[HSE06] trigonal CrSeBr (space group P3m1): calculated band gap = 1.77 eV
[r2SCAN] monoclinic RbNaCuAs (space group P21/m): calculated band gap = 1.08 eV
[r2SCAN] monoclinic K2IrCl2Br4 (0 0 1) (space group C2/m), 17.5 Å slab: calculated band gap = 0.00 eV
[PBEsol] trigonal ordered ZnSe0.5Te0.5 (space group P3m1): calculated band gap = 0.47 eV; vs measured: ZnSe0.5Te0.5 (alloy, F-43m): band gap 2.3 eV
[HSE06] monoclinic Pb2PdCl6 (0 0 1) (space group P21/c), 12.1 Å slab: calculated band gap = 3.06 eV
[HSE06] hexagonal LaH3O3 (space group P63/m), (0001) surface, 9.5 Å film: calculated band gap = 5.44 eV
[HSE06] LaAuO (space group P4/nmm): calculated band gap = 0.40 eV
[sX-LDA] Cs3RbK2Sb2 (space group P3m1): calculated band gap = 0.40 eV